Calculations on an O atom (neighbours Ga at 1.82 Å (which has 4 O), In at 2.07 Å (5 O), In at 2.19 Å (6 O)) in amorphous indium gallium zinc oxide with an atomic ratio of In:Ga:Zn = 5:1:3 (pristine structure from quench run 5, 1 eV line broadening, absolute energy scale set by the measured peak of ZnO) with r2SCAN with a full core hole (remark: not checked against measurements; a learned potential made the glass) yield a σ_peak (O K-edge absorption, 1st of 4 peaks) of 0.93 Mb, a σ_peak (O K-edge, 2nd of 4 peaks) of 0.90 Mb, an O K-edge absorption cross section at the 3rd of 4 peaks of 0.54 Mb and an O K-edge NEXAFS peak height (absolute cross section, 4th of 4 peaks) of 0.48 Mb.
With r2SCAN with a full core hole, we obtain for an O atom (neighbours Ga at 1.85 Å (which has 4 O), Ga at 1.87 Å (4 O), Zn at 1.90 Å (4 O)) in amorphous In-Ga-Zn oxide (In:Ga:Zn = 1:1:2) (defect-free, quenched sample 7, 1 eV broadening, energy scale calibrated to ZnO's measured peak) (remark: not checked against measurements; a learned potential made the glass) a σ_peak (O K-edge absorption, 1st of 2 peaks) of 1.22 Mb and a σ_peak (O K-edge, 2nd of 2 peaks) of 0.34 Mb.
Calculations on an O atom (neighbours Ga at 1.79 Å (which has 4 O), Ga at 1.84 Å (4 O), Ga at 1.93 Å (5 O); 2.23 Å from the defect) at an O vacancy (charge +2; the missing O was bonded to 3 Ga; nearest metals Ga at 2.4 Å, Ga at 2.7 Å, Ga at 2.9 Å, Ga at 3.3 Å and Ga at 3.5 Å) in amorphous In-Ga-Zn oxide (In:Ga:Zn = 1:4:1) (1 eV broadening, energy scale calibrated to ZnO's measured peak) with r2SCAN with half a core hole (remark: not checked against measurements; a learned potential made the glass) yield a σ_peak (O K-edge absorption, 1st of 2 peaks) of 1.19 Mb and a σ_peak (O K-edge, 2nd of 2 peaks) of 0.69 Mb.
Calculations on an O atom (neighbours Zn at 1.85 Å (which has 4 O), In at 2.04 Å (5 O), In at 2.04 Å (6 O)) in amorphous ternary oxide containing indium and zinc in a mole ratio of 5 to 1 (pristine structure from quench run 4, 1 eV line broadening, absolute energy scale set by the measured peak of ZnO) with LAK with a full core hole on r2SCAN geometries (remark: not checked against measurements; a learned potential made the glass) yield a σ_peak (O K-edge absorption, 1st of 3 peaks) of 0.86 Mb, a σ_peak (O K-edge, 2nd of 3 peaks) of 0.82 Mb and an O K-edge absorption cross section at the 3rd of 3 peaks of 0.59 Mb.
Calculations on an O atom (neighbours Ga at 1.91 Å (which has 4 O), Ga at 1.94 Å (5 O), Zn at 2.01 Å (4 O)) in amorphous indium gallium zinc oxide with an atomic ratio of In:Ga:Zn = 1:3:2 (pristine structure from quench run 8, 1 eV line broadening, absolute energy scale set by the measured peak of ZnO) with r2SCAN with half a core hole (remark: not checked against measurements; a learned potential made the glass) yield a σ_peak (O K-edge absorption, 1st of 4 peaks) of 1.06 Mb, a σ_peak (O K-edge, 2nd of 4 peaks) of 1.13 Mb, an O K-edge absorption cross section at the 3rd of 4 peaks of 0.95 Mb and an O K-edge NEXAFS peak height (absolute cross section, 4th of 4 peaks) of 0.41 Mb.
Calculations on an O atom (neighbours Ga at 1.86 Å (which has 5 O), Ga at 1.89 Å (5 O), Ga at 1.91 Å (4 O)) in amorphous ternary oxide containing indium and gallium in a mole ratio of 1 to 5 (pristine structure from quench run 6, 1 eV line broadening, absolute energy scale set by the measured peak of ZnO) with r2SCAN with half a core hole (remark: not checked against measurements; a learned potential made the glass) yield a σ_peak (O K-edge absorption, 1st of 3 peaks) of 1.50 Mb, a σ_peak (O K-edge, 2nd of 3 peaks) of 0.80 Mb and an O K-edge absorption cross section at the 3rd of 3 peaks of 0.51 Mb.
Calculations on an O atom (neighbours Ga at 1.99 Å (which has 4 O), In at 2.16 Å (5 O), In at 2.20 Å (5 O), In at 2.28 Å (4 O); 3.99 Å from the defect) at an O vacancy (charge 0; the missing O was bonded to 3 In; nearest metals In at 1.7 Å, In at 2.0 Å, In at 2.2 Å, In at 3.2 Å and In at 3.3 Å) in amorphous ternary oxide containing indium and gallium in a mole ratio of 2 to 1 (spectral broadening 1 eV, measured ZnO peak used as the energy calibration standard) with r2SCAN with a full core hole (remark: not checked against measurements; a learned potential made the glass) yield a σ_peak (O K-edge absorption, 1st of 3 peaks) of 1.03 Mb, a σ_peak (O K-edge, 2nd of 3 peaks) of 0.80 Mb and an O K-edge absorption cross section at the 3rd of 3 peaks of 0.54 Mb.
With r2SCAN with a full core hole, we obtain for an O atom (neighbours Ga at 1.88 Å (which has 4 O), In at 2.13 Å (5 O), In at 2.17 Å (6 O); 2.78 Å from the defect) at an O vacancy (charge +2; the missing O was bonded to 2 In, 1 Ga and 1 Zn; nearest metals In at 2.0 Å, Zn at 2.0 Å, In at 2.4 Å, Ga at 2.6 Å and Ga at 3.6 Å) in amorphous indium gallium zinc oxide with an atomic ratio of In:Ga:Zn = 2:3:1 (spectral broadening 1 eV, measured ZnO peak used as the energy calibration standard) (remark: not checked against measurements; a learned potential made the glass) a σ_peak (O K-edge absorption, 1st of 4 peaks) of 0.88 Mb, a σ_peak (O K-edge, 2nd of 4 peaks) of 0.80 Mb, an O K-edge absorption cross section at the 3rd of 4 peaks of 0.79 Mb and an O K-edge NEXAFS peak height (absolute cross section, 4th of 4 peaks) of 0.39 Mb.
With LAK with a full core hole on r2SCAN geometries, we obtain for an O atom (neighbours In at 2.10 Å (which has 4 O), In at 2.17 Å (5 O), In at 2.24 Å (6 O), In at 2.41 Å (5 O); 2.57 Å from the defect) at an O vacancy (charge +2; the missing O was bonded to 3 In; nearest metals In at 2.2 Å, In at 2.4 Å, In at 2.6 Å, In at 3.0 Å and In at 3.4 Å) in amorphous-phase In₂O₃ (spectral broadening 1 eV, measured ZnO peak used as the energy calibration standard) (remark: not checked against measurements; a learned potential made the glass) an absorption cross-section at the only O K-edge peak of 1.22 Mb.
With r2SCAN with half a core hole, we obtain for an O atom (neighbours Ga at 1.82 Å (which has 4 O), Ga at 1.89 Å (4 O), Ga at 1.93 Å (4 O)) in amorphous-phase Ga₂O₃ (pristine structure from quench run 5, 1 eV line broadening, absolute energy scale set by the measured peak of ZnO) (remark: not checked against measurements; a learned potential made the glass) a σ_peak (O K-edge absorption, 1st of 3 peaks) of 0.90 Mb, a σ_peak (O K-edge, 2nd of 3 peaks) of 1.08 Mb and an O K-edge absorption cross section at the 3rd of 3 peaks of 1.37 Mb.
Calculations on an O atom (neighbours Zn at 1.97 Å (which has 4 O), In at 2.10 Å (5 O), In at 2.20 Å (6 O)) in amorphous indium gallium zinc oxide with an atomic ratio of In:Ga:Zn = 3:1:1 (pristine structure from quench run 5, 1 eV line broadening, absolute energy scale set by the measured peak of ZnO) with r2SCAN with half a core hole (remark: not checked against measurements; a learned potential made the glass) yield a σ_peak (O K-edge absorption, 1st of 2 peaks) of 1.21 Mb and a σ_peak (O K-edge, 2nd of 2 peaks) of 0.95 Mb.
With r2SCAN with a full core hole, we obtain for an O atom (neighbours Ga at 1.82 Å (which has 4 O), Ga at 2.01 Å (5 O), In at 2.16 Å (6 O), In at 2.20 Å (7 O)) in amorphous ternary oxide containing indium and gallium in a mole ratio of 1 to 1 (pristine structure from quench run 8, 1 eV line broadening, absolute energy scale set by the measured peak of ZnO) (remark: not checked against measurements; a learned potential made the glass) a σ_peak (O K-edge absorption, 1st of 2 peaks) of 1.45 Mb and a σ_peak (O K-edge, 2nd of 2 peaks) of 0.76 Mb.
With r2SCAN with half a core hole, we obtain for an O atom (neighbours Zn at 1.96 Å (which has 4 O), Zn at 2.01 Å (4 O), Zn at 2.12 Å (5 O), In at 2.13 Å (5 O)) in amorphous ternary oxide containing indium and zinc in a mole ratio of 1 to 3 (pristine structure from quench run 7, 1 eV line broadening, absolute energy scale set by the measured peak of ZnO) (remark: not checked against measurements; a learned potential made the glass) a σ_peak (O K-edge absorption, 1st of 2 peaks) of 1.26 Mb and a σ_peak (O K-edge, 2nd of 2 peaks) of 0.43 Mb.
Calculations on an O atom (neighbours Ga at 1.84 Å (which has 3 O), Zn at 1.86 Å (3 O), Zn at 1.93 Å (4 O); 2.34 Å from the defect) at an O vacancy (charge 0; the missing O was bonded to 2 Ga and 1 Zn; nearest metals Ga at 1.5 Å, Ga at 1.6 Å, Zn at 2.4 Å, Zn at 3.1 Å and Ga at 3.2 Å) in amorphous Ga-Zn oxide (Ga:Zn = 2:1) (1 eV broadening, energy scale calibrated to ZnO's measured peak) with r2SCAN with a full core hole (remark: not checked against measurements; a learned potential made the glass) yield a σ_peak (O K-edge absorption, 1st of 4 peaks) of 0.82 Mb, a σ_peak (O K-edge, 2nd of 4 peaks) of 0.88 Mb, an O K-edge absorption cross section at the 3rd of 4 peaks of 0.91 Mb and an O K-edge NEXAFS peak height (absolute cross section, 4th of 4 peaks) of 0.53 Mb.
With r2SCAN with a full core hole, we obtain for an O atom (neighbours Ga at 1.83 Å (which has 4 O), Zn at 2.11 Å (5 O), In at 2.24 Å (6 O), In at 2.33 Å (6 O)) in InGaZnO₄ (amorphous, quench rate = 3 K/ps) (pristine structure from quench run 6, 1 eV line broadening, absolute energy scale set by the measured peak of ZnO) (remark: not checked against measurements; a learned potential made the glass) a σ_peak (O K-edge absorption, 1st of 3 peaks) of 1.24 Mb, a σ_peak (O K-edge, 2nd of 3 peaks) of 0.96 Mb and an O K-edge absorption cross section at the 3rd of 3 peaks of 0.31 Mb.
With r2SCAN with a full core hole, we obtain for the mean spectrum of 8 random O atoms in amorphous indium gallium zinc oxide with an atomic ratio of In:Ga:Zn = 2:1:3 (pristine structure from quench run 6, 1 eV line broadening, absolute energy scale set by the measured peak of ZnO) (remark: not checked against measurements; a learned potential made the glass) a σ_peak (O K-edge absorption, 1st of 2 peaks) of 0.97 Mb and a σ_peak (O K-edge, 2nd of 2 peaks) of 0.79 Mb.
With r2SCAN with half a core hole, we obtain for an O atom (neighbours Ga at 1.77 Å (which has 4 O), Ga at 1.79 Å (4 O); 2.09 Å from the defect) at an O vacancy (charge +2; the missing O was bonded to 3 Ga; nearest metals Ga at 1.6 Å, Ga at 2.2 Å, Ga at 2.6 Å, Ga at 3.3 Å and Ga at 3.4 Å) in amorphous ternary oxide containing gallium and zinc in a mole ratio of 5 to 1 (spectral broadening 1 eV, measured ZnO peak used as the energy calibration standard) (remark: not checked against measurements; a learned potential made the glass; includes a lasting rearrangement of the glass) a σ_peak (O K-edge absorption, 1st of 2 peaks) of 1.18 Mb and a σ_peak (O K-edge, 2nd of 2 peaks) of 0.45 Mb.
Calculations on an O atom (neighbours Zn at 1.91 Å (which has 4 O), Zn at 1.91 Å (4 O), In at 2.07 Å (6 O)) in amorphous indium gallium zinc oxide with an atomic ratio of In:Ga:Zn = 2:1:2 (pristine structure from quench run 7, 1 eV line broadening, absolute energy scale set by the measured peak of ZnO) with LAK with a full core hole on r2SCAN geometries (remark: not checked against measurements; a learned potential made the glass) yield a σ_peak (O K-edge absorption, 1st of 2 peaks) of 0.98 Mb and a σ_peak (O K-edge, 2nd of 2 peaks) of 0.35 Mb.
With LAK with a full core hole on r2SCAN geometries, we obtain for an O atom (neighbours Zn at 2.05 Å (which has 4 O), In at 2.08 Å (5 O), In at 2.13 Å (5 O), Zn at 2.21 Å (4 O); 2.48 Å from the defect) at an O vacancy (charge +2; the missing O was bonded to 2 In and 1 Zn; nearest metals Zn at 2.2 Å, In at 2.3 Å, In at 2.4 Å, Zn at 2.7 Å and In at 3.0 Å) in amorphous indium gallium zinc oxide with an atomic ratio of In:Ga:Zn = 3:1:2 (spectral broadening 1 eV, measured ZnO peak used as the energy calibration standard) (remark: not checked against measurements; a learned potential made the glass; includes a lasting rearrangement of the glass) a σ_peak (O K-edge absorption, 1st of 3 peaks) of 1.06 Mb, a σ_peak (O K-edge, 2nd of 3 peaks) of 0.69 Mb and an O K-edge absorption cross section at the 3rd of 3 peaks of 0.68 Mb.
Calculations on an O atom (neighbours Ga at 1.85 Å (which has 4 O), Zn at 1.92 Å (4 O), Zn at 2.02 Å (4 O)) in amorphous ternary oxide containing gallium and zinc in a mole ratio of 1 to 1 (pristine structure from quench run 5, 1 eV line broadening, absolute energy scale set by the measured peak of ZnO) with LAK with a full core hole on r2SCAN geometries (remark: not checked against measurements; a learned potential made the glass) yield a σ_peak (O K-edge absorption, 1st of 4 peaks) of 0.83 Mb, a σ_peak (O K-edge, 2nd of 4 peaks) of 1.10 Mb, an O K-edge absorption cross section at the 3rd of 4 peaks of 0.37 Mb and an O K-edge NEXAFS peak height (absolute cross section, 4th of 4 peaks) of 0.37 Mb.
Calculations on an O atom (neighbours In at 2.14 Å (which has 5 O), In at 2.19 Å (5 O), In at 2.31 Å (4 O), In at 2.54 Å (6 O); 2.1 Å from the defect) at an O vacancy (charge 0; the missing O was bonded to 3 In; nearest metals In at 1.9 Å, In at 2.0 Å, In at 2.5 Å, Zn at 3.0 Å and Zn at 3.1 Å) in amorphous ternary oxide containing indium and zinc in a mole ratio of 2 to 1 (spectral broadening 1 eV, measured ZnO peak used as the energy calibration standard) with r2SCAN with half a core hole (remark: not checked against measurements; a learned potential made the glass) yield a σ_peak (O K-edge absorption, 1st of 3 peaks) of 1.21 Mb, a σ_peak (O K-edge, 2nd of 3 peaks) of 0.83 Mb and an O K-edge absorption cross section at the 3rd of 3 peaks of 0.47 Mb.
With LAK with a full core hole on r2SCAN geometries, we obtain for an O atom (of a hydroxyl; neighbours Ga at 1.93 Å (which has 4 O), Zn at 2.05 Å (4 O), In at 2.24 Å (6 O); H at 0.980 Å; 0.98 Å from the defect) at interstitial H (charge +1; as a hydroxyl; nearest metals Ga at 2.4 Å, Zn at 2.6 Å, In at 2.7 Å, Ga at 2.8 Å and In at 2.9 Å) in amorphous indium gallium zinc oxide with an atomic ratio of In:Ga:Zn = 2:2:1 (spectral broadening 1 eV, measured ZnO peak used as the energy calibration standard) (remark: not checked against measurements; a learned potential made the glass) an absorption cross-section at the only O K-edge peak of 1.70 Mb.
Calculations on an O atom (neighbours Zn at 2.02 Å (which has 4 O), In at 2.12 Å (5 O), Zn at 2.16 Å (5 O), In at 2.19 Å (4 O); 2.85 Å from the defect) at an O vacancy (charge 0; the missing O was bonded to 2 In and 1 Zn; nearest metals Zn at 1.6 Å, In at 1.7 Å, In at 1.8 Å, In at 3.3 Å and Zn at 3.6 Å) in amorphous ternary oxide containing indium and zinc in a mole ratio of 1 to 2 (spectral broadening 1 eV, measured ZnO peak used as the energy calibration standard) with r2SCAN with half a core hole (remark: not checked against measurements; a learned potential made the glass) yield a σ_peak (O K-edge absorption, 1st of 5 peaks) of 0.61 Mb, a σ_peak (O K-edge, 2nd of 5 peaks) of 1.08 Mb, an O K-edge absorption cross section at the 3rd of 5 peaks of 0.96 Mb, an O K-edge NEXAFS peak height (absolute cross section, 4th of 5 peaks) of 0.60 Mb and an O K-edge NEXAFS peak height (absolute cross section, 5th of 5 peaks) of 0.49 Mb.
Calculations on an O atom (neighbours Zn at 1.94 Å (which has 4 O), In at 2.13 Å (5 O), In at 2.24 Å (5 O), In at 2.24 Å (6 O)) in amorphous In-Zn oxide (In:Zn = 1:1) (defect-free, quenched sample 6, 1 eV broadening, energy scale calibrated to ZnO's measured peak) with r2SCAN with half a core hole (remark: not checked against measurements; a learned potential made the glass) yield a σ_peak (O K-edge absorption, 1st of 4 peaks) of 1.20 Mb, a σ_peak (O K-edge, 2nd of 4 peaks) of 0.81 Mb, an O K-edge absorption cross section at the 3rd of 4 peaks of 0.78 Mb and an O K-edge NEXAFS peak height (absolute cross section, 4th of 4 peaks) of 0.43 Mb.